With r²SCAN+rVV10, we obtain for CsMnUS3 (Cmcm, No. 63) a calculated SOC-corrected band gap of 0.00 eV.
With DFT (r2SCAN), we obtain for CaIrAs (Cmcm, No. 63) a C11 of 213 GPa, a C12 of 87.6 GPa, a C13 of 79.2 GPa, a C22 of 140 GPa, a C23 of 40.1 GPa and a C33 of 264 GPa.
With DFT (r2SCAN), we obtain for Ca2MgAl (P4/mmm, No. 123) a V_zz at the Ca nucleus of -0.92 ×10²¹ V/m², an EFG asymmetry parameter η at the Ca site of 0.65, a size of the Ca NMR quadrupolar coupling C_Q of 0.904 MHz, a highest ν_NQR(Ca) of 0.185 MHz, a V_zz at the Mg nucleus of -0.86 ×10²¹ V/m² and an EFG asymmetry parameter η at the Mg site of 0.00.
With DFT (r2SCAN), we obtain for Sr2NiRh2 (Cmce) an incompressibility of 69 GPa.
Calculations on KBiO3 (Pn-3, No. 201) with DFT (r2SCAN) yield a ratio of bulk modulus to shear modulus of 2.03, a longitudinal elastic wave velocity (v_l) of 4.29 km/s, a transverse speed of sound of 2.34 km/s, a Debye-averaged speed of sound of 2.61 km/s, a Debye temperature (Θ_D) of 303 K and a theoretical minimum κ_L of 0.76 W/(m K).
With hybrid DFT (HSE06), we obtain for Cr2RhPuO8 (Cmmm, No. 65) a size of the largest magnetic moment inside any plutonium atomic sphere of 2.46 Bohr magnetons, a size of the largest magnetic moment inside any chromium atomic sphere of 2.34 Bohr magnetons, a size of the largest magnetic moment inside any rhodium atomic sphere of 0.36 Bohr magnetons and a size of the largest magnetic moment inside any oxygen atomic sphere of 0.20 Bohr magnetons.
Calculations on Ti2MoGe (P4/mmm) with DFT (r2SCAN) yield a R(450 nm) of 56 %, a R(550 nm) of 55 %, a R(633 nm) of 56 % and a R(650 nm) of 56 %.
Calculations on Hf2IrPt5 (Pbam, No. 55) with DFT (r2SCAN) yield a worst-axis resistivity scaling figure of merit ρ_0 × λ of 28.1 ×10⁻¹⁶ Ω m².